Simulation summary

PBEsol on r2SCAN geometries gives a Bi dopant on a Si site in cubic Mo$_{3}$Si (trimolybdenum silicide) (Pm$\bar{3}$n) (element-rich limits at μ$_{i}$ = μ$_{i}$(pure element) or where a vacancy formation energy reaches zero, other compounds neglected) (remark: not checked against measurements) a solution energy (Mo-rich, Bi from bulk Bi) of 2.27 eV and a solution energy (Si-rich, Bi from bulk Bi) of 3.75 eV.
RPBE on r2SCAN geometries predicts that a Rh dopant on a Mo site in orthorhombic MoN (molybdenum mononitride) (Pnma) (element-rich limits at μ$_{i}$ = μ$_{i}$(pure element) or where a vacancy formation energy reaches zero, other compounds neglected) (remark: not checked against measurements; the perfect host can distort, which makes this less sure) has a solution energy (Mo-rich, Rh from bulk Rh) of 2.24 eV and a solution energy (N-rich, Rh from bulk Rh) of 1.81 eV.
optB86b-vdW on r2SCAN geometries gives Pd on Ta's site in TaC (Fm-3m) (remark: not checked against measurements) a solution energy (against bulk Pd and bulk Ta) of 4.69 eV.
RPBE on r2SCAN geometries predicts that a Sn dopant on a Si site in hexagonal Ti$_{3}$SiC$_{2}$ (titanium silicon carbide) (P6$_{3}$/mmc) (remark: not checked against measurements) has a solution energy (against bulk Sn and bulk Si) of 0.53 eV.
PBEsol on rescaled r2SCAN geometries predicts that an interstitial S atom in tetragonal Ta (tantalum) (P4$_{2}$/mnm) (minimum-energy position, CN = 7 (S–Ta), via dissociation of H$_{2}$S into dissolved S and free H$_{2}$) (remark: not checked against measurements) has a solution energy (without zero-point energy) of -0.49 eV and a solution energy (with zero-point energy from r2SCAN) of -0.55 eV.
HSE06 on r2SCAN geometries predicts that an Ni atom dissolved interstitially in amorphous HfAl$_{2}$O$_{5}$ (in charge state +2, E$_{F}$ = (E$_{VBM}$ + E$_{CBM}$)/2, averaged over the most favourable site per cell) (remark: not checked against measurements; a learned potential made the glass; the glass settled further in some cells) has a solution energy (against a free Ni atom) of -3.58 eV.
PBEsol on r2SCAN geometries predicts that a Sb dopant on a C site in trigonal W$_{2}$C (ditungsten carbide) (P$\bar{3}$1m) (most stable of the symmetry-inequivalent sites, chemical-potential limits from the pure elements or the onset of spontaneous vacancies, other compounds neglected) (remark: not checked against measurements) has a solution energy (W-rich, Sb from bulk Sb) of 7.26 eV and a solution energy (C-rich, Sb from bulk Sb) of 7.47 eV.
RPBE on r2SCAN geometries gives a Sc dopant on a Zr site in cubic ZrC (zirconium carbide) (Fm$\bar{3}$m) (element-rich limits at μ$_{i}$ = μ$_{i}$(pure element) or where a vacancy formation energy reaches zero, other compounds neglected) (remark: not checked against measurements) a solution energy (Zr-rich, Sc from bulk Sc) of 0.02 eV and a solution energy (C-rich, Sc from bulk Sc) of -0.86 eV.
r2SCAN+rVV10 on r2SCAN geometries predicts that one Y interstitial in phosphorus-doped silica glass with one P per eight Si (charge state 0, averaged over the lowest-energy site in each cell) (remark: not checked against measurements; the glass is a bond-switching model) has a solution energy (against bulk Y) of -2.36 eV and a solution energy (against a free Y atom) of -6.69 eV.
PBEsol on r2SCAN geometries predicts that an interstitial Ti atom in tetragonal Ta$_{4}$N$_{5}$ (I4/m) (remark: not checked against measurements) has a solution energy (against bulk Ti) of -1.47 eV.
optB86b-vdW on r2SCAN geometries gives an interstitial Be atom in cubic WN (tungsten mononitride) (Pm$\bar{3}$m) (remark: not checked against measurements) a solution energy (against bulk Be) of -1.01 eV.
r2SCAN predicts that the V_Pd–He complex in hexagonal Pd$_{2}$Si (palladium silicide) (P$\bar{6}$2m) (vacancy-trapped He, energetically preferred among inequivalent Pd sites, 5 Si and 12 Pd nearest neighbours, vacancy creation counted, relative to He gas, extracted Pd to the pure element) (remark: not checked against measurements) has a solution energy (without zero-point energy) of 2.43 eV and a solution energy (with zero-point energy) of 2.51 eV.
PBEsol on r2SCAN geometries predicts that Be on Si's site in CoSi2 (Fm-3m) (rich limits set by the pure elements or spontaneous vacancies, ignoring other compounds) (remark: not checked against measurements) has a solution energy (Co-rich, Be from bulk Be) of 0.34 eV and a solution energy (Si-rich, Be from bulk Be) of 1.21 eV.
RPBE on rescaled r2SCAN geometries gives I trapped at a vacancy of Al in TiAlN2 (I41/amd) (I next to 6 N and 1 Ti, one Ti atom moved from its own site to a site of Al, including the vacancy's formation, I taken from HI with release of H2, removed Al referred to the pure element) (remark: not checked against measurements) a solution energy (without zero-point energy) of 10.67 eV and a solution energy (with zero-point energy from r2SCAN) of 10.70 eV.
RPBE on r2SCAN geometries predicts that a Sb dopant on a Si site in orthorhombic ZrSi$_{2}$ (zirconium disilicide) (Cmcm) (most stable of the symmetry-inequivalent sites, chemical-potential limits from the pure elements or the onset of spontaneous vacancies, other compounds neglected) (remark: not checked against measurements) has a solution energy (Zr-rich, Sb from bulk Sb) of 0.08 eV and a solution energy (Si-rich, Sb from bulk Sb) of 0.91 eV.
PBEsol on rescaled r2SCAN geometries gives the bound vacancy–fluorine pair in cubic Pd (palladium) (Fm$\bar{3}$m) (F adjacent to 12 Pd, relative to the vacancy-free host and F$_{2}$ gas) (remark: not checked against measurements; run without spin, though r2SCAN would give the crystal moments) a solution energy (without zero-point energy) of 0.39 eV and a solution energy (with zero-point energy from r2SCAN) of 0.37 eV.